DFT results

AgCuMgSiTe<sub>3</sub>Se (Pc) / a search for surface states (r2SCAN+rVV10) / calculated semilocal surface band gap 1.29 eV
zinc aluminate spinel (Fd-3m) / a search for surface states (r2SCAN) / calculated semilocal surface band gap 3.62 eV
Zn3N2 (Ia-3) / a search for surface states (r2SCAN) / calculated semilocal surface band gap 0.12 eV
ordered Mg<sub>0.125</sub>Zn<sub>0.875</sub>O (P3m1) / a search for surface states (r2SCAN) (remark: may differ on a face or cut of like energy) / calculated semilocal surface band gap 1.13 eV
InAlP2 (Pmc21) / a search for surface states (r2SCAN) (remark: may differ on a face or cut of like energy) / calculated semilocal surface band gap 1.69 eV
IrAsS (Pca2<sub>1</sub>) / a search for surface states (r2SCAN) / calculated semilocal surface band gap 1.12 eV
BaMg3Ga2Ge2O10Cl2 (P21/m) / a search for surface states (r2SCAN) / calculated semilocal surface band gap 4.42 eV
CaGaAl3O7 (C2) / a search for surface states (r2SCAN) / calculated semilocal surface band gap 4.32 eV
MgInAlP<sub>2</sub>Se (Pc) / a search for surface states (r2SCAN+rVV10) / calculated semilocal surface band gap 2.20 eV
MgAl4As4Te (P21) / a search for surface states (r2SCAN) (remark: may differ on a face or cut of like energy) / calculated semilocal surface band gap 1.96 eV